Computed values

## silicon telluride (Si2Te3) (C2/c, #15)
r²SCAN results
enthalpy of formation: -0.11 eV per atom
lab value: Si2Te3 (P-31c): formation enthalpy -18.3 kcal/mol (mass spectrometry of vapour)